Calculated properties

crystal	space group	system	functional	volume [Å³ per atom]
Rh2NiCu2Al5	C2/m	+0.8% uniaxial strain along [010]	PBEsol	13.8